tetragonal FeCuSb (P4/nmm, no. 129) by r2SCAN -> ρ 8.37 g cm⁻³, energy relative to the most stable decomposition products 45 meV/atom, cohesive energy 3.66 eV atom⁻¹, total density of states (TDOS) at EF 0.38 per eV per atom
monoclinic PtTe5 (C2/m, no. 12) by r2SCAN+D4 -> ρ 7.97 g cm⁻³, total density of states (TDOS) at EF 0.304 per eV per atom
CsPb4LaF12 (C2/m) by r2SCAN -> ρ 6.74 g cm⁻³, energy relative to the most stable decomposition products 20 meV/atom, cohesive energy 4.48 eV atom⁻¹
PbCl2 (Fm-3m) by r2SCAN+rVV10 -> ρ 5.48 g cm⁻³, energy relative to the most stable decomposition products 34 meV/atom, cohesive energy 3.34 eV atom⁻¹; vs lab value: PbCl2 (Pnma): density 5.8053 g/cm³ (288 K), cohesive energy 191 kcal/mol (298 K)
V7Fe14Ga3Ge4 (Immm) by r2SCAN -> ρ 8.12 g cm⁻³, energy relative to the most stable decomposition products 63 meV/atom, cohesive energy 4.52 eV atom⁻¹, total density of states (TDOS) at EF 0.44 per eV per atom
Y2Ru2Rh3B4 (Fmmm) by r2SCAN -> ρ 8.15 g cm⁻³, energy relative to the most stable decomposition products -18 meV/atom, cohesive energy 6.36 eV atom⁻¹, total density of states (TDOS) at EF 0.40 per eV per atom
tetragonal ZrSiO4 (I4_1/amd, no. 141) by r2SCAN+rVV10 -> ρ 4.66 g cm⁻³, energy relative to the most stable decomposition products -51 meV/atom, cohesive energy 7.18 eV atom⁻¹; vs lab value: density 4.68 g/cm³ (zircon, theoretical density)
antiperovskite Ca3SnO (Pm-3m, no. 221) by r2SCAN -> ρ 3.79 g cm⁻³, energy relative to the most stable decomposition products -60 meV/atom, cohesive energy 4.28 eV atom⁻¹